r2SCAN meta-GGA predicts that the point defect Beᵢ in YHf₃N₄ [P6₃/mmc] (remark: with one N atom pushed out of its site, with the framework broken) has an interstitial beryllium binding energy of -4.35 eV.

r2SCAN meta-GGA predicts that the point defect Beᵢ in YZr₂N₃ [I4/mmm] has an interstitial beryllium binding energy of -4.14 eV, a volume change on inserting one Be atom of 8.3 Å3 and a change in total magnetization of the cell upon insertion of one Be atom of 0.00 μ_B.

r²SCAN+rVV10 predicts that the point defect Beᵢ in wurtzite InP [P6₃mc] (remark: may include the filling of a band) has an interstitial beryllium binding energy of -2.94 eV.

r2SCAN meta-GGA gives the point defect Beᵢ in NiPtSi₂ [P2₁/m] an interstitial beryllium binding energy of -0.87 eV, a volume change on inserting one Be atom of 8.0 Å3 and a change in total magnetization of the cell upon insertion of one Be atom of 0.00 μ_B.

r2SCAN meta-GGA predicts that the point defect Beᵢ in monoclinic Nb₆C₅ has an interstitial beryllium binding energy of -1.57 eV, a volume change on inserting one Be atom of 5.2 Å3 and a change in total magnetization of the cell upon insertion of one Be atom of 0.00 μ_B.

r2SCAN meta-GGA predicts that interstitial Be in Zr3GaO [Cmcm] has an interstitial beryllium binding energy of -2.29 eV, a volume change on inserting one Be atom of 12.4 Å3 and a change in total magnetization of the cell upon insertion of one Be atom of 0.00 μ_B.

r2SCAN meta-GGA gives the point defect Beᵢ in AlGe [P-1] an interstitial beryllium binding energy of -1.90 eV, a volume change on inserting one Be atom of 6.4 Å3 and a change in total magnetization of the cell upon insertion of one Be atom of 0.00 μ_B.

r2SCAN meta-GGA predicts that the point defect Beᵢ in Cu3Ti-type Cu₃Sn has an interstitial beryllium binding energy of -1.42 eV, a volume change on inserting one Be atom of 16.4 Å3 and a change in total magnetization of the cell upon insertion of one Be atom of 0.00 μ_B.

r2SCAN meta-GGA gives the point defect Beᵢ in Ti₄GeSi₃ [P2₁/m] an interstitial beryllium binding energy of -1.92 eV, a volume change on inserting one Be atom of 8.0 Å3 and a change in total magnetization of the cell upon insertion of one Be atom of 0.00 μ_B.

r2SCAN meta-GGA gives the point defect Beᵢ in ε-CoSi an interstitial beryllium binding energy of -3.15 eV, a volume change on inserting one Be atom of 10.0 Å3 and a change in total magnetization of the cell upon insertion of one Be atom of 0.00 μ_B.

r²SCAN+rVV10 predicts that the point defect Beᵢ in HgCdTe₂ [R3m] (remark: with the framework broken) has an interstitial beryllium binding energy of -0.99 eV.

r2SCAN meta-GGA gives the point defect Beᵢ in Ti₅NbC₄ [C2/m] an interstitial beryllium binding energy of -1.17 eV, a volume change on inserting one Be atom of 8.0 Å3 and a change in total magnetization of the cell upon insertion of one Be atom of -2.97 μ_B.

r2SCAN meta-GGA predicts that the point defect Beᵢ in Sc₅SiS₄ [I4/m] has an interstitial beryllium binding energy of -2.79 eV, a volume change on inserting one Be atom of 7.8 Å3 and a change in total magnetization of the cell upon insertion of one Be atom of 0.00 μ_B.

r2SCAN meta-GGA gives the point defect Beᵢ in Hf₄TaN₄ [I4/m] an interstitial beryllium binding energy of -0.86 eV, a volume change on inserting one Be atom of 7.2 Å3 and a change in total magnetization of the cell upon insertion of one Be atom of 0.00 μ_B.

r2SCAN meta-GGA predicts that the point defect Beᵢ in Y₃AlN [Pm-3m] has an interstitial beryllium binding energy of -2.19 eV, a volume change on inserting one Be atom of 11.1 Å3 and a change in total magnetization of the cell upon insertion of one Be atom of 0.00 μ_B.

r2SCAN meta-GGA predicts that the point defect Beᵢ in HfZr₂N [Cmc2₁] has an interstitial beryllium binding energy of -1.03 eV, a volume change on inserting one Be atom of 11.2 Å3 and a change in total magnetization of the cell upon insertion of one Be atom of 0.00 μ_B.

r2SCAN meta-GGA predicts that the point defect Beᵢ in Zr₄AlC₂ [Cmcm] has an interstitial beryllium binding energy of -1.30 eV, a volume change on inserting one Be atom of 6.3 Å3 and a change in total magnetization of the cell upon insertion of one Be atom of 0.00 μ_B.

r2SCAN meta-GGA gives interstitial Be in V5Si3 [I4/mcm] an interstitial beryllium binding energy of -1.67 eV, a volume change on inserting one Be atom of 10.4 Å3 and a change in total magnetization of the cell upon insertion of one Be atom of 0.00 μ_B.

r2SCAN meta-GGA gives the point defect Beᵢ in Fe₇Co [Im-3m] an interstitial beryllium binding energy of -2.65 eV, a volume change on inserting one Be atom of 10.6 Å3 and a change in total magnetization of the cell upon insertion of one Be atom of -0.58 μ_B.

r2SCAN meta-GGA predicts that interstitial Be in Ga2MoO6 [P42/mnm] has an interstitial beryllium binding energy of 4.06 eV, a volume change on inserting one Be atom of 12.8 Å3 and a change in total magnetization of the cell upon insertion of one Be atom of 2 μ_B.

r²SCAN+rVV10 predicts that the point defect Beᵢ in BiIn₂Te₃ [Immm] has an interstitial beryllium binding energy of -0.99 eV, a volume change on inserting one Be atom of 30.3 Å3 and a change in total magnetization of the cell upon insertion of one Be atom of 0.00 μ_B.

r2SCAN meta-GGA gives the point defect Beᵢ in V₃Ga₂C [P4₁32] an interstitial beryllium binding energy of -2.91 eV, a volume change on inserting one Be atom of 11.0 Å3 and a change in total magnetization of the cell upon insertion of one Be atom of 0.00 μ_B.

r2SCAN meta-GGA gives the point defect Beᵢ in Mg₂As₂O₇·2H₂O [P2₁/c] (remark: with the framework broken) an interstitial beryllium binding energy of 2.19 eV.

r2SCAN meta-GGA predicts that the point defect Beᵢ in Ti₅Ge₄ [Pnma] has an interstitial beryllium binding energy of -1.48 eV, a volume change on inserting one Be atom of 8.5 Å3 and a change in total magnetization of the cell upon insertion of one Be atom of 0.00 μ_B.